First-principles data

## Co<sub>2</sub>NbTe<sub>6</sub> (P6<sub>3</sub>/mmc)
r2SCAN meta-GGA results
cell volume per atom: 24.9 Å3/atom

## Ni14O13F2 (P-3m1)
derived from the RPA on the spins' coupling (on r2SCAN+U's orbitals) results
ΔE<sub>RPA</sub> = E(FM) − E(lowest antiparallel order): 106 meV per magnetic atom

## Cu<sub>2</sub>ZrRuO<sub>6</sub> (P1)
r2SCAN meta-GGA results
largest local moment: 1.01 μB
magnetization: 0.00 T
modulus of the electron spin polarization P(E<sub>F</sub>): 0.00 %

## Bi<sub>2</sub>Sn<sub>2</sub>O<sub>5</sub> (P2<sub>1</sub>)
r2SCAN+rVV10 results
ρ<sub>calc</sub>: 8.19 g/cm³
formation energy with respect to competing phases: 76 meV/atom
cohesive energy E<sub>c</sub>: 4.41 eV atom⁻¹

## CrFe3As3 (C2/m)
r2SCAN+rVV10 results
cell volume per atom: 14.9 Å3/atom

## Au<sub>4</sub>(Se<sub>2</sub>)<sub>2</sub>(S<sub>2</sub>O<sub>6</sub>)Se<sub>2</sub> (P-1)
r2SCAN+rVV10 results
cell volume per atom: 20.8 Å3/atom

## Al<sub>2</sub>C (I4<sub>1</sub>/amd)
r2SCAN meta-GGA results
magnetic moment: 0.00 μB per atom

## Ba<sub>2</sub>YMoO<sub>6</sub> (Fm-3m)
r2SCAN meta-GGA results
ρ<sub>calc</sub>: 6.23 g/cm³
formation energy with respect to competing phases: -19 meV/atom
cohesive energy E<sub>c</sub>: 6.16 eV atom⁻¹

## Fe5CoGeP2 (Pm)
r2SCAN meta-GGA results
E<sub>form</sub>: -0.22 eV atom⁻¹

## NaSrSb (P-62m)
DD-RSH-CAM with spin-orbit coupling results
calculated band-gap energy: 1.60 eV

## Fe2Ga2Ge3 (P-4m2)
r2SCAN meta-GGA results
ρ<sub>calc</sub>: 6.23 g/cm³
formation energy with respect to competing phases: 70 meV/atom
cohesive energy E<sub>c</sub>: 3.80 eV atom⁻¹
DOS at E<sub>F</sub>: 0.31 per eV per atom

## Ca2VO4 (Pbca)
r2SCAN+U results
ρ<sub>calc</sub>: 3.82 g/cm³
formation energy with respect to competing phases: 14 meV/atom